DFT results

CuBSe2 [Pna21], (010) surface
functional: r²SCAN
γ_surf: 0.2 J/m^2